DFT results

According to DFT-r2SCAN, ZnSe:Cl (F-43m, N_Cl = 3.4×10²⁰ cm⁻³, 1.56% of Se sites) (neutral dopants arranged periodically, fixed undoped r2SCAN cell, without spin-orbit interaction) (remark: the same calculation in HSE06 missed its lab check) has a Burstein–Moss shift ΔEBM (undoped host, rigid bands, same electron concentration) of 0.953 eV, a Drude effective mass of the dopant-free host with as many conduction electrons, modelled with rigid bands of 0.300 m0 and an unscreened plasma frequency ħω_p (rigid-band model of the undoped host, same electron density) of 1.26 eV.

At the HISS level, O interstitial near the amorphous Al₂O₃/amorphous In₃GaZn₂O₈ interface (located 2.4 Å from interface 1 within a-In₃GaZn₂O₈, at q = +2 bonded to 2 Ga + 1 O, at q = -2 bonded to 2 Ga + 1 Zn) (remark: one site in one model; a metastable level in HSE06; the glass itself may hold the carrier; the defect moves or rebonds away from this site; its depth differs with its charge; the same calculation in HSE06 missed its lab check) shows a (0/-1) charge transition level above the VBM of amorphous In₃GaZn₂O₈ of 2.95 eV.

At the DFT-HSE06 level, a •N≡Ga2Al dangling bond with an added F, near the interface of Si₃N₄ on polar-face Al₀.₂₅Ga₀.₇₅N (1.1 Å into the Al₀.₂₅Ga₀.₇₅N from its (0001̄) nitrogen-face interface with Si₃N₄ (interface 2)) (remark: one site in one model) shows a M_tot (spin) for charge state 0 of 0.00 μB, a F–N bond length, the shortest bond of the F atom, in charge state 0 of 1.439 Å and an atomic charge of F in the intrinsic atomic orbital basis, charge state 0 of -0.23 e.

At the r2SCAN on HSE06 geometries level, a Ni-on-Si substitution (NiSi) in Si₂N₂O (Cmc2₁) (charge -1, spin 3/2, about C1 symmetry, nucleus: Ni with 1 O at 1.78 Å and 3 N at 1.87 to 1.88 Å, part of the defect and with the most spin) (remark: transition-metal guests' couplings missed their lab check; the orbital term is left out, and may be large) shows an axial nickel-61 hyperfine coupling constant b (convention A∥ = a + 2b) of -8.76 MHz.

At the DFT-r2SCAN level, CdTe (F4̄3m) (under uniaxial tension along [210], all other stress components relaxed) shows a σ_true at 1% tensile strain of 0.32 GPa, a σ_true at 2.5% tensile strain of 0.81 GPa, a σ_true at 5% tensile strain of 1.66 GPa, a σ_true at 7.5% tensile strain of 2.48 GPa, a σ_true at 10% tensile strain of 3.27 GPa and a σ_true at 12.5% tensile strain of 3.98 GPa.

At the r2SCAN+rVV10 level, an uncharged 180° domain wall in an SnS-type monolayer of SnGeSe₂ (Ge and Se above, Sn and Se below) (two walls every 6 cells, initial wall centre on a row whose metal sits up) (remark: not checked against measurements; the wall may be at a saddle, and functionals differ widely) shows a domain wall formation energy (< 0 when stripe domains are lower in energy) of 117.32 meV/Å and a maximum polar displacement between domain walls normalized to the single-domain value of 1.08.

According to r2SCAN on r2SCAN+rVV10 geometries, a surface Al atom (bonded to 5 O, and to O of the adsorbate; 0.2 Å below the adsorbate-free surface's top heavy atom) beside intact adsorbed MeOH on clean α-Al₂O₃(11̄02) slab (at a coverage of 0.82/nm²) has a Bader charge on Al in the ground state of 2.51 e and a Bader charge of Al with the core hole (hole charge included) of 2.96 e.

According to LAK on r2SCAN geometries, an O atom (bonded to 3 In; 2.85 Å from the defect) at interstitial H (charge +1; as a hydroxyl; nearest metals In at 2.5 Å, In at 2.6 Å, In at 2.7 Å, In at 2.8 Å and Zn at 2.9 Å) in amorphous In-Zn-O with In:Zn = 5:1 (remark: such values missed their lab check; a learned potential made the glass) has a C_Q(¹⁷O) of 5.01 MHz.

According to DFT-r2SCAN, an In vacancy near the interface of pseudomorphic In0.5Ga0.5As on InP(001) (5.1 Å into the In0.5Ga0.5As from interface 1, at a site bonded to 4 As) (remark: one site in one model; the defect moves or rebonds away from this site; not converged with the cell's size; the same calculation in HSE06 missed its lab check) has an effective U for charge state +2 of -0.45 eV, an effective U for charge state +1 of 0.97 eV and an effective U for charge state 0 of -0.57 eV.

According to rev-vdW-DF2, Al(N(CH3)2)(acac) adsorbed on Al/Cu-terminated η2-CuAl(001) (axes b < c < a) (acac: acetylacetonate) has a shortest interfacial Al–Cu bond, adsorbate Al to surface Cu of 2.56 Å, a shortest bond between an Al atom of the adsorbate and an Al atom of the surface of 2.65 Å, a shortest interfacial C–Al bond, adsorbate C to surface Al of 2.18 Å, a shortest interfacial O–Al bond, adsorbate O to surface Al of 1.89 Å, a shortest interfacial N–Al bond, adsorbate N to surface Al of 2.08 Å and a maximum C–C bond distance in the adsorbate of 1.52 Å.

According to PBEsol on HSE06 geometries, a Fe-on-Hf substitution (FeHf) in hafnon (HfSiO₄) (charge 0, spin 3, about C1 symmetry, nucleus: O with 1 Si at 1.62 Å, 1 Hf at 2.10 Å and 1 Fe at 2.12 Å, 2.12 Å from the atom with the most spin, mean of 2 alike) (remark: the ground state is unsure; not a gapped ground state in this method) has an isotropic ¹⁷O HFCC of -8.06 MHz, a ¹⁷O anisotropic hfi parameter (A∥ − a)/2 of -3.13 MHz, a ¹⁷O NQCC of 2.70 MHz and a local spin population from Voronoi analysis of 0.122 electrons.

According to rev-vdW-DF2 with spin-orbit coupling, a bilayer of WSSe (Se-W-S from the bottom) on WSSe (S-W-Se from the bottom) in AbA BcB stacking (under a vertical pressure of 1 GPa, sites lettered from the bottom, anions in capitals) (remark: not checked against measurements) has a ΔEVB at K (two highest valence bands) of 69 meV and a V_top − V_bottom (mean electrostatic potential at each layer's atoms) of -48.0 mV.

At the HSE06 on r2SCAN geometries level, an O atom (bonded to 4 Zn; 2.97 Å from the defect) at an O vacancy holding one H (charge +1; as H on metal; the missing O was bonded to 1 In and 2 Zn; nearest metals Zn at 1.8 Å, In at 2.0 Å, Zn at 2.6 Å, Zn at 3.4 Å and Zn at 3.4 Å) in amorphous indium gallium zinc oxide with an atomic ratio of In:Ga:Zn = 2:1:3 (remark: such values missed their lab check; a learned potential made the glass) shows a C_Q(¹⁷O) of 1.77 MHz.

At the DD-PBE0 on r2SCAN geometries level, one Ni interstitial in hydrogenated amorphous silicon carbide, a-SiC:H, at 42% H (Fermi energy at midgap) (remark: not checked against measurements; the glass is a bond-switching model) shows a thermodynamically stable charge state of 0.00 e.

At the DFT-r2SCAN level, interstitial F diffusion along the Σ3 (112)[11̄0] symmetric tilt boundary of CsCl-type IrAl (remark: not checked against measurements) shows an E_segr vs the same defect in bulk IrAl (<0 = bound) of -2.21 eV.

According to LAK on r2SCAN geometries, an O atom (bonded to 3 Ga; 3.33 Å from the defect) at interstitial H (charge +1; as a hydroxyl; nearest metals Ga at 2.4 Å, Zn at 2.5 Å, Zn at 2.5 Å, Ga at 2.6 Å and Ga at 2.8 Å) in amorphous Ga-Zn-O with Ga:Zn = 5:1 (remark: such values missed their lab check; a learned potential made the glass) has a C_Q(¹⁷O) of 5.83 MHz.

At the ωB97X-D3(BJ) level, an intermediate of the gas-phase ligand exchange IrCl3 + SiH(CH3)3 → IrHCl2 + SiCl(CH3)3 (triplet, whose only reacting bonds are the old Ir-Cl and the new Ir-H) shows a r(Ir–Cl) of the scissile bond of 2.25 Å, a Mayer bond order (MBO) of the Ir–Cl bond cleaved during the reaction of 0.93, a r(Si–H) of the scissile bond of 2.08 Å, a Mayer bond order (MBO) of the Si–H bond cleaved during the reaction of 0.18, a r_Ir–H (bond formed during the reaction) of 1.57 Å and an Ir–H Mayer BO (bond made in the reaction) of 0.72.

At the r2SCAN+rVV10 level, the reaction N-TiCl3* + N2H4 → N-TiCl2(NHNH2)* + HCl (co-reactant's ligand exchange; following N-H* + TiCl4 → N-TiCl3* + HCl; the grafted Ti is bonded to one N and two NH of the surface) on TiN(111), with a full layer of NH in the places of the next N (periodic surface cell, 0.93 nm²) shows a zero-point vibrational energy (ZPVE) correction to the barrier height, measured from the adsorbed state of -0.17 eV, a zero-point correction to ETS, with the separated reactants as the zero of energy of -0.10 eV, a ΔZPE_ads before reaction of 0.07 eV and a ZPE correction to the reaction energy, separated reactants → separated products of -0.13 eV.

At the DFT (LDA) level, parallel bilayer GaSe with AbbA BccB stacking (at 4 GPa vertical pressure, sites listed from the bottom up, capitals for anions) (remark: not checked against measurements) shows a d_int (distance between the layers' facing atomic planes) of 2.677 Å, a ΔV (top vacuum − bottom vacuum) of -60.7 mV, an interlayer shear mode of rigid layers of 25.8 cm^-1, a rigid-layer breathing mode frequency of 46.0 cm^-1 and a V_top − V_bottom (mean electrostatic potential at each layer's atoms) of -64.3 mV.

At the B3LYP-D4/C-PCM level, the aqueous cleavage of the Al-N bond of Al(OH)2(H2O)-NH2 (a cluster model of AlN) by HF (3 further explicit waters, etchant at 1 mol/L, a path on which the metal first binds the new group) (remark: this method missed its lab check; the metal has fewer neighbors than in many solids, so may react far more easily than its film; the metal may hold too few waters; ωB97M-V's barriers on metals are below measured ones) shows an increase in Gibbs energy at 25 °C across the pair of points setting the barrier in ωB97M-V of 30.6 kJ/mol.

According to rev-vdW-DF2, the Ru_Co substitutional defect at the coincidence interface of CoSi₂(111) terminated by Si and two graphene layers (one solute atom in 1.10 nm², cells matched 3:7 at the surfaces, in-plane twist 10.9°, graphene strains 0.1% and 0.1%) (remark: the same calculation in r2SCAN missed its lab check; an idealized interface, with no sites tried inside the graphene) has a Δ(2γ_int) per solute atom in the Rice-Wang model, solute on the CoSi₂ fracture surface (negative = embrittling) of 0.00 eV.

At the r2SCAN+rVV10//rev-vdW-DF2 level, the reaction of HfF₄(g) with 3 SiCl₄(g) and 6 H₂(g) to give HfSi(s), 2 SiF₂(g) and 12 HCl(g) (remark: this method missed its lab check, putting depositions too far uphill) shows an E_elec(products) − E_elec(reactants) of 12.92 eV, a reaction free energy at 200 °C with each gas at 1 bar of 9.64 eV, a reaction free energy at 300 °C with each gas at 1 bar of 8.96 eV and a reaction free energy at 400 °C with each gas at 1 bar of 8.29 eV.

According to r2SCAN on HSE06 geometries, a Mn-on-La substitution (MnLa) in hexagonal La₂O₃ (net charge 0, spin quantum number 2, approx. C1 local symmetry) has a sum of La atomic spin populations of 0.03 electrons, a sum of Mn atomic spin populations of 3.75 electrons and a sum of O atomic spin populations of 0.22 electrons.

At the LAK on r2SCAN geometries level, a Zn atom (bonded to 3 O; to 4 O without the defect; 2.80 Å from the defect) at an O vacancy holding two H (charge +2; as one H on metal and a hydroxyl; the missing O was bonded to 1 Ga and 3 Zn; nearest metals Ga at 1.7 Å, Zn at 2.3 Å, Zn at 2.8 Å, Zn at 3.0 Å and Zn at 3.4 Å) in amorphous Ga-Zn-O with Ga:Zn = 1:2 (remark: such values missed their lab check; a learned potential made the glass) shows a ⁶⁷Zn quadrupole coupling constant (C_Q) of 49.7 MHz.

At the B3LYP-D4/C-PCM level, the transition state in the aqueous cleavage of the Cd-S bond of Cd(OH)(H2O)2-SH (a cluster model of CdS) by OH⁻ (3 further explicit waters, etchant at 1 mol/L, hydrolysis; at this point: Cd-O forms and Cd-S breaks) shows a length of the Cd–S bond to the leaving group of 3.446 Å, an absolute value of the imaginary frequency of 74 cm^-1, a Cd-O distance (forming bond) of 2.380 Å and a forming bond–leaving group bond angle of 62 degrees.

According to r2SCAN+rVV10, Th diffusion along the coincidence interface of Ir(111) with two sheets of graphene (13:16 surface unit cell match, twist angle 13.9°, graphene strain -0.5% and -0.5%) (remark: the same calculation in r2SCAN missed its lab check; an idealized interface) has an E_segr vs the solute in its ground-state site in bulk Ir (<0 = bound) of -5.02 eV.

According to DFT-r2SCAN, an O atom (bonded to 2 In, 1 Ga and 1 Zn; 3.04 Å from the defect) at interstitial H (charge -1; as H on metal; nearest metals In at 1.8 Å, Zn at 2.7 Å, In at 2.9 Å, In at 3.3 Å and Ga at 3.3 Å) in amorphous indium gallium zinc oxide with an atomic ratio of In:Ga:Zn = 10:1:1 (remark: such values missed their lab check; a learned potential made the glass; the structure isn't a minimum in HSE06; usually not the lowest form at this charge) has a C_Q(¹⁷O) of 1.46 MHz and a η (EFG) of 0.11.

According to rev-vdW-DF2, formation of cyclo[C(CH₂CH₃)(O)CHCCCH]* and H* from cyclo[C(CH₂CH₃)(O)CHCCHCH]* on the Ir(100) facet has a length of the breaking C-H bond in the transition state of 1.57 Å, a magnitude of the imaginary vibrational wavenumber at the saddle point, slab kept rigid of 867 cm^-1, a net Bader charge of the adsorbate at the transition state of -0.83 e and a zero-point energy correction to the forward activation energy of -0.14 eV.

According to DFT-HSE06, the N–S complex (NO–SO) in monoclinic Ga₂O₃ (charge-state-specific ground-state geometry) (remark: its two charges lie on unlike sites or axes; not checked against measurements) has a thermodynamic transition level ε(+3/+1) relative to the valence band maximum at a hydrostatic volumetric strain of -1.5% of 1.254 eV, a thermodynamic transition level ε(+3/+1) relative to the valence band maximum at a hydrostatic volumetric strain of +1.5% of 1.297 eV, a Fermi level above EV at which the stable charge state changes between +3 and +1, with -2% biaxial strain in the (001) plane of 1.492 eV, a Fermi level above EV at which the stable charge state changes between +3 and +1, with +2% biaxial strain in the (001) plane of 0.942 eV, an ε(+3/+1) − E_VBM under [100] uniaxial stress at -1% strain of 1.340 eV and an ε(+3/+1) − E_VBM under [100] uniaxial stress at +1% strain of 1.206 eV.

According to r2SCAN molecular dynamics, the recoil ejection of F from the surface of AlN(0001), with three F for every four top Al atoms (kick along the outward normal to the F atom, which has 1 F-Al bond to the surface and is outermost, 1.00 nm² cell at 0 K, one trajectory after a recoil of 8.022 eV) (remark: the fragment may still share charge with the slab where its flight was stopped) has a force on F at 6.18 fs (positive back toward the surface) of 3.80 eV/Å, a force on F at 13.32 fs (positive back toward the surface) of 3.01 eV/Å, a force on F at 20.29 fs (positive back toward the surface) of 2.26 eV/Å, a force on F at 30.09 fs (positive back toward the surface) of 1.46 eV/Å and a force on F at 41.41 fs (positive back toward the surface) of 0.71 eV/Å.

According to PBEsol on r2SCAN geometries, an excess La atom in non-crystalline Ta₄N (geometry-optimized from the largest cavities, site average) (remark: not checked against measurements; a learned potential made the glass) has an E_sol (ref. bulk La) of 1.83 eV.

At the DFT-r2SCAN level, the (100) surface plane of ZrBaO₃ (Pm3̄m) (cubic perovskite structure, 16.8 Å slab, relaxed in the 1×1 cell, cut between atomic planes 2.10 Å apart, with Zr and O outermost on one side and Ba and O on the other, on the side cut with Ba and O outermost, for the O atom 2.07 Å below the outermost atom) (remark: may depend on the slab's thickness) shows an outward displacement from the ideal bulk position of 0.02 Å, a magnitude of the lateral shift from the unrelaxed bulk position of 0.00 Å, a q_Bader of -1.41 e and a d_min(O-Zr) of 2.103 Å.